Q: What does BLYP give for MnFeF6 (R-3) (on the lattice of MnNiF6)?
A: The density of states within about 0.2 eV of the Fermi level is 0.668 states/eV per atom, the spin polarisation near the Fermi level is -99.95 % and the largest spin moment on one atom is 3.788 μB.

Task: estimate the r²SCAN+D4 result for C12H12S4 (P2_1/c, No. 14) (at a pressure of 4 GPa).
Answer: mean electron mass 5.63 m_e

Task: estimate the PET-MAD-S 1.6 (machine-learned potential) result for BaAuAlH6 (F-43m, No. 216).
Answer: lowest optical phonon at the zone centre (negative if imaginary) -230.1 cm⁻¹

Task: estimate the vdW-DF3-opt2 result for ZnTa4In5 (P4/mmm).
Answer: volume 19.4 Å³/atom

Q: What does rev-vdW-DF2 give for SnGeTe3 (P-31m, No. 162) ((0001)-plane biaxial strain: -3%, cell clamped out of plane)?
A: The density of states within about 0.2 eV of the Fermi level is 0.332 states/eV per atom, the energy relative to the unstrained cell is 15.32 meV/atom and the mean in-plane stress, positive in tension is -2.757 GPa.

Task: estimate the OFR2 result for MgMnSi (P4/nmm, No. 129).
Answer: net moment 0.64 μB/atom

Q: What does HSE06+D3 give for PbH4 (C2/c, No. 15) (at a pressure of 2 GPa)?
A: The volume is 12.9 Å³/atom.

Q: What does PBEsol give for BaMnNiAs2 (I-4m2, No. 119) (ferromagnetic alignment)?
A: The lattice constant a is 3.974 Å, the lattice constant c is 12.60 Å, the density is 6.691 g/cm³ and the mean distance to the nearest neighbour is 2.571 Å.

Task: estimate the PBEsol result for CuAu-ordered GaP0.5As0.5 ((001) plane strained biaxially by +2%) (remark: without LO-TO splitting).
Answer: top optical phonon 333 cm-1

Q: What does PBEsol give for Cu4CdSnS6 (P2/m, No. 10)?
A: The bulk modulus is 91 GPa.

Task: estimate the r2SCAN result for Sc4In3Te (Cmmm, No. 65).
Answer: density of states within about 0.2 eV of the Fermi level 0.687 states/eV per atom

Q: What does HSE06 give for HfGaS2 (R-3m)?
A: The theoretical band gap is 0.00 eV.

Task: estimate the HSE06+D3 result for SeO2 (Pmc21) (-1% biaxial strain in the (010) plane).
Answer: strain normal to the (010) plane 0.591 %

Task: estimate the MVS result for BaMg2Cd3 (P4/mmm, No. 123) (in the BaMg2Au3 lattice).
Answer: density of states within about 0.2 eV of the Fermi level 0.401 states/eV per atom

Q: What does HSE06 give for K2ZrTiO6 (Cm, No. 8) (-0.8% axial strain in the [100] direction)?
A: The volume is 13.3 Å³/atom.

Q: What does PET-OMat-S (machine-learned potential) give for chalcopyrite CdSnP2 (sheared by +1.8% between the [110] and [001] axes)?
A: The energy relative to the unstrained cell is 1.102 meV/atom and the shear stress is 0.743 GPa.

Task: estimate the GLLB-SC result for Ga8Te3Se5 (P3m1) (+1.5% biaxial strain in the (0001) plane).
Answer: theoretical smallest direct gap 0.678 eV

Task: estimate the HSE03 result for MgTaRuAu (F-43m) (on the lattice of MgTaRuIr).
Answer: density of states within about 0.2 eV of the Fermi level 0.554 states/eV per atom and mean Fermi velocity 4.909 10⁵ m/s

Q: What does PET-OMat-S (machine-learned potential) give for ScIrCoSi (F-43m, No. 216)?
A: The shear modulus (Hill average) is 53.13 GPa, the Young's modulus (Hill average) is 145.4 GPa, the elastic constant C11 is 238.0 GPa, the elastic constant C12 is 158.1 GPa, the elastic constant C44 is 64.28 GPa and the Poisson's ratio (Hill average) is 0.369.

Q: What does vdW-DF-cx give for NbVNi4 (Pmmn, No. 59)?
A: The density of states within about 0.4 eV of the Fermi level is 0.837 states/eV per atom.

Task: estimate the PET-OMat-S (machine-learned potential) result for Ba2Ir3Pt (Cm).
Answer: shear modulus (Hill average) 38.92 GPa, Young's modulus (Hill average) 104.1 GPa, highest zone-centre vibration of the computed cell 146.4 cm⁻¹, energy relative to the R-3m order -5.861 meV/atom, Poisson's ratio (Hill average) 0.338 and longitudinal speed of sound in a polycrystal 3.413 km/s

Task: estimate the SCAN+rVV10 result for CsAcTe2 (P6_3/mmc, No. 194).
Answer: mean electron mass 0.50 m_e

Task: estimate the PBEsol result for In2Ga2PSb3 (P3m1, No. 156).
Answer: lowest optical phonon at the zone centre (negative if imaginary) 24.50 cm⁻¹

Task: estimate the PBEsol result for Pd8Sn3 (C2/m, No. 12) (+4.5% axial strain in the [100] direction) (remark: doubtful: the average over energy may be far from the value at the Fermi level itself, and can even change the other way).
Answer: density of states within about 0.4 eV of the Fermi level 0.475 states/eV per atom

Task: estimate the HSE06 result for Cu2ZnGeS4 (Ama2, No. 40) ((001)-plane biaxial strain: -3%, cell clamped out of plane).
Answer: theoretical band gap 1.87 eV
In experiments on unstrained Cu2ZnGeS4 (orthorhombic, Pmn21), the band gap is 2.04 eV.

Q: What does r2SCAN give for RuCuAl3 (I4mm, No. 107) (sheared by +2.25% between the [110] and [001] axes)?
A: The reflectance at 589 nm is 47.26 %, the refractive index at 589 nm is 3.127, the extinction coefficient at 589 nm is 2.585, the refractive index at 193 nm is 1.592 and the extinction coefficient at 193 nm is 2.554.

Task: estimate the SCAN result for RuPd5 (C2/m, No. 12) (+1.6% axial strain in the [100] direction).
Answer: density of states within about 0.2 eV of the Fermi level 1.529 states/eV per atom

Task: estimate the PET-MAD-S 1.6 (machine-learned potential) result for BaTiSe3 (I4/mcm).
Answer: energy of formation -1.72 eV/atom

Task: estimate the HSE06 result for stannite-type Cu2CdGeTe4 (sheared by +4.5% between the [110] and [001] axes).
Answer: theoretical smallest direct gap 0.641 eV, energy relative to the unstrained cell 5.091 meV/atom and shear stress 1.428 GPa

Q: What does r2SCAN give for YFeSi (Pnma, No. 62)?
A: The volume is 16.5 Å³/atom.

Q: What does HISS give for V2CrMn (P4/mmm, No. 123)?
A: The volume is 11.6 Å³/atom.

Task: estimate the PBEsol result for MgZrPdAg (F-43m, No. 216) (in the MgZrPdZn lattice).
Answer: mean distance to the nearest neighbour 2.803 Å and mean distance from the Ag site to its 8 nearest neighbours 2.803 Å